First-principles data

* AlGaB2As4 (No. 8): PBEsol (remark: doubtful) static dielectric constant 13.1
* zinc-blende aluminum arsenide: r²SCAN+D3(BJ) (remark: doubtful: it includes the strain energy of another functional's geometry) E_form -0.61 eV atom⁻¹; vs experiment: formation enthalpy -116.3 kJ/mol (zincblende, 300 K)